{"formula": "low-density non-crystalline InGaZnO₄ (mass density 4.75 g/cm³)", "case": "O atom (bonded to 1 In, 1 Ga and 1 Zn; 3.34 Å from the defect) at interstitial H (charge -1; as a hydroxyl; nearest metals In at 2.7 Å, In at 2.8 Å, In at 2.8 Å, Ga at 2.8 Å and Ga at 2.9 Å)", "xc": "r2SCAN", "remark": "not checked against measurements; a learned potential made the glass; it may ionize in a larger cell; metals trap two of the electrons, and in HSE06 such forms are almost never as stable as charge +1; includes a lasting rearrangement of the glass; without the cell's charged background, about 0.2 eV higher per unit of positive charge; with the core hole its sign may differ", "initial-state O 1s core-level binding energy shift relative to the O average in the defect-free film [eV]": -0.47, "initial-state chemical shift of the O 1s XPS binding energy from the same atom's defect-free value [eV]": -0.54}